{"compound": "fluorosilicate glass (SiOF) with 7% F (modelled as Si36F8O68)", "system": "reaction Si-F + HCl → Si-Cl + HF of one molecule with one Si-F bond, lowest found in a search over such bonds", "method": "PBE0-D3(BJ) on r2SCAN+rVV10 geometries", "remark": "the same calculation in r2SCAN+rVV10 missed its lab check on reaction energies; the glass is a bond-switching model", "reaction energy (from the free gas and the empty glass, with the by-product removed to the gas, negative if favourable) [eV]": 0.35}
{"compound": "clean Si(001)-2×1, strained by +1.5% in its plane", "system": "reaction Ge2H6(g) → GeH3* + GeH3* (dissociative adsorption; the two halves go to facing atoms of two dimer rows) at whichever two nearby dimer atoms give the lowest path (bare Si and bare Si), 2.44 nm² cell", "method": "RPBE//r2SCAN+rVV10", "remark": "not checked against measurements; the path was followed in a higher electronic state", "reaction energy (from the separated reactants to the product) [eV]": -1.39}
{"compound": "bare W(110)", "system": "reaction Hhfac → C5HF6O2* + H* (by C-H scission; Hhfac = hexafluoroacetylacetone (enol)), 1.13 nm² cell", "method": "optB88-vdW//r2SCAN+rVV10", "remark": "not checked against measurements", "reaction energy (from the separated reactants to the adsorbed products) [eV]": -3.45}
{"compound": "elementary step AlH(CH3)2* + * → Al(CH3)2* + H* on θ-CuAl2(001) with Al termination", "method": "r2SCAN+rVV10//rev-vdW-DF2", "remark": "this method puts whole depositions too far uphill", "reaction energy (each species adsorbed separately) [eV]": 0.43}
{"compound": "clean (100) surface of TiN", "system": "reaction Ru(dmbd)(CO)3 → RuC9H10O3* (in which its C bonds to the surface's N; Ru(dmbd)(CO)3 = tricarbonyl(2,3-dimethylbutadiene)ruthenium), 1.16 nm² cell", "method": "rev-vdW-DF2//r2SCAN+rVV10", "remark": "not checked against measurements", "reaction energy (from the separated reactants to the adsorbed products) [eV]": -1.03}
{"compound": "dissociation of adsorbed BH into adsorbed B and H on Mo(321)", "method": "r2SCAN+rVV10//rev-vdW-DF2", "remark": "not checked against measurements", "reaction energy (each species adsorbed separately) [eV]": -0.10}
{"compound": "reaction Ru(CH2)Cp(CO)2* → RuCp(CO)2* + CH2* on Ru(0001)", "method": "RPBE//rev-vdW-DF2", "remark": "this method puts whole depositions too far uphill", "reaction energy (each species adsorbed separately) [eV]": -0.80}
{"compound": "reaction Rh(C2H4)2(acac)* → Rh(CH3C(O)CHC(CH2)O)(C2H4)2* + H* on Rh(111) precovered with 23.5 B per nm²", "system": "1.57 nm² cell, acac: acetylacetonate", "method": "rev-vdW-DF2", "remark": "this method puts whole depositions too far uphill; an adsorbed state may be short-lived; the surface itself rearranges; the layer rearranges into a lower form than its reference; the layer has a lower arrangement that the search missed; the search may have missed a lower arrangement of the layer", "reaction energy (each species adsorbed separately) [eV]": -2.13}
{"compound": "amorphous Si3N4 with 4.3×10¹⁴ cm⁻² NH2 and 4.3×10¹⁴ cm⁻² NH", "system": "reaction N-H* + Ru(C6H6)(chd) → N-Ru(C6H6)(chd·H)* (Ru(C6H6)(chd) = (benzene)(1,3-cyclohexadiene)ruthenium), 1.16 nm² cell", "method": "r2SCAN+rVV10", "remark": "not checked against measurements; its edge-sharing tetrahedra may be unusually reactive; one patch of a glass that a learned potential made; other bonds change too; the slab has a lower form", "reaction energy (from the separated reactants to the adsorbed products) [eV]": 0.01}
{"compound": "the reaction TaI3* → TaI2* + I* on Al-terminated Al3Ta(110)", "method": "rev-vdW-DF2", "remark": "this method puts whole depositions too far uphill", "reaction energy (each species adsorbed separately) [eV]": 0.01}
{"compound": "a-SiO2 slab with 4.1 surface OH per nm²", "system": "reaction [C8H11O2Si]* + Ru(tmm)(CO)3 → [C8H11O2Si]Ru(tmm)(CO)2* + CO (Ru(tmm)(CO)3 = tricarbonyl(trimethylenemethane)ruthenium) at a full inhibitor layer of trimethoxy(phenyl)silane (bound by SiPh(OMe)3 + H* → SiC8H11O2* + CH4O; 2.1 per nm²), less one molecule per cell,, 1.45 nm² cell", "method": "optB88-vdW//r2SCAN+rVV10", "remark": "not checked against measurements; one patch of a glass that a learned potential made; the reference layer relaxed to a lower form; the slab has a lower form", "reaction energy (from the separated reactants to the adsorbed products) [eV]": 1.18}
{"compound": "the reaction SiHI3* → SiI3* + H* on Si-terminated tetragonal WSi2(112)", "method": "rev-vdW-DF2", "remark": "not checked against measurements; a pose with a barely broken bond is lower", "reaction energy (each species adsorbed separately) [eV]": -1.44}
{"compound": "reaction Al(CH3CH(CH2)CH3)2* → Al(CH3CH(CH2)CH3)* + CH3CH(CH2)CH3* on Al-terminated RuAl(100)", "method": "rev-vdW-DF2", "remark": "this method puts whole depositions too far uphill", "reaction energy (each species adsorbed separately) [eV]": 0.31}
{"compound": "the reaction Ir(C2H4)2(acac)* + O* → Ir(C2H4)2* + CH3C(O)2CHC(CH3)O* on Ir(211)", "system": "acac: acetylacetonate", "method": "optB88-vdW//rev-vdW-DF2", "remark": "this method puts whole depositions too far uphill", "reaction energy (each species adsorbed separately) [eV]": -0.92}
{"compound": "the reaction AlH(Cp)* → Al(Cp)* + H* on Al/Ir-terminated IrAl(110)", "method": "rev-vdW-DF2", "remark": "this method puts whole depositions too far uphill", "reaction energy (each species adsorbed separately) [eV]": -0.38}
{"compound": "amorphous Al2O3 with 7.2 OH per nm²", "system": "reaction [CHO2]* + MoCl5 → Cl* + [CHO2]MoCl4* at a full inhibitor layer of HCOOH (bound by HCOOH + OH* → CHO2* + H2O; 4.5 per nm²), 1.11 nm² cell", "method": "HSE06-D3(BJ)//r2SCAN+rVV10", "remark": "not checked against measurements; in the adsorbed product the ligand only bridges to the surface; one patch of a glass that a learned potential made; the slab has a lower form", "reaction energy (from the separated reactants to the adsorbed products) [eV]": -0.62}
{"compound": "clean Cu(111) surface", "system": "reaction Hf(OiPr)4 → Hf(OiPr)3* + OiPr* (Hf(OiPr)4 = tetraisopropoxohafnium) at a full inhibitor layer of acetylacetone (enol) (bound by Hacac → C5H7O2* + ½ H2; 2.7 per nm²), less one molecule per cell,, 1.48 nm² cell", "method": "r2SCAN+rVV10", "remark": "not checked against measurements; a product has no bond to the surface, and might desorb; the inhibitors move aside, over an unknown barrier", "reaction energy (from the separated reactants to the adsorbed products) [eV]": -1.64}
{"compound": "TiO2 (rutile, P4₂/mnm, clean (110) surface)", "system": "etch step *TiBr + HBr(g) → *TiBr-Br + H (on 1 O) (HBr splitting its H-Br bond; once the site has reacted with 1 HBr), 1.15 nm² cell", "method": "HSE06-D3(BJ)//r2SCAN+rVV10", "remark": "not checked against measurements; other bonds change too; sensitive to the slab's thickness; the product isn't quite the equation's", "reaction energy (from the separated reactants to the product) [eV]": -0.65}
{"compound": "Cu2O(100) with 5.6×10¹⁴ cm⁻² bridging OH (copper native oxide model)", "system": "reaction Ru(chd)(CO)3 → Ru(chd)(CO)2* + CO (Ru(chd)(CO)3 = tricarbonyl(1,3-cyclohexadiene)ruthenium), 1.43 nm² cell", "method": "rev-vdW-DF2//r2SCAN+rVV10", "remark": "not checked against measurements", "reaction energy (from the separated reactants to the adsorbed products) [eV]": 0.34, "reaction energy (from the separated reactants to the separated products) [eV]": 0.96, "reaction energy (from the separated reactants to the separated products, with the surface annealed) [eV]": 0.77, "desorption energy of the gaseous product [eV]": 0.62}
{"compound": "the reaction AlF3* → AlF2* + F* on Al-terminated γ-TiAl(110)", "method": "rev-vdW-DF2", "remark": "this method puts whole depositions too far uphill", "reaction energy (each species adsorbed separately) [eV]": 0.50}
{"compound": "surface reaction CHCHCCHC_ads → CHCCHC_ads + CH_ads over Co(0001)", "method": "optB88-vdW//rev-vdW-DF2", "remark": "not checked against measurements", "reaction energy (each species adsorbed separately) [eV]": 0.16}
{"compound": "SiBrI2(ads) → SiBrI(ads) + I(ads) on hexagonal MoSi2(10-11) (Si termination)", "method": "optB88-vdW//rev-vdW-DF2", "remark": "not checked against measurements; the surface itself rearranges", "reaction energy (each species adsorbed separately) [eV]": -0.88}
{"compound": "breakdown of Al(C2H5)2Cl already adsorbed on Al/Co-terminated CoAl(110) into Al(C2H5)Cl* and C2H5*", "method": "optB88-vdW//rev-vdW-DF2", "remark": "this method puts whole depositions too far uphill", "reaction energy (each species adsorbed separately) [eV]": -0.38}
{"compound": "the reaction MoNBr2* → MoNBr* + Br* on Mo/N-terminated β-Mo2N(001)", "method": "r2SCAN+rVV10//rev-vdW-DF2", "remark": "this method puts whole depositions too far uphill", "reaction energy (each species adsorbed separately) [eV]": -0.48}